DFT results

* α-cristobalite SiO2(101) surface with 4.9 single silanol groups/nm², reaction O-SiH(NMe2)2* + Me2NNH2 → O-SiH(NMe2)(NHNMe2)* + HNMe2 (co-reactant's ligand exchange; following O-H* + SiH(NMe2)3 → O-SiH(NMe2)2* + HNMe2; the grafted Si is bonded to one O of the surface), 1.63 nm² surface cell: r2SCAN+rVV10 Δμz per cell (z outward, surface after the step minus surface before, any gaseous product removed) -0.05 e Å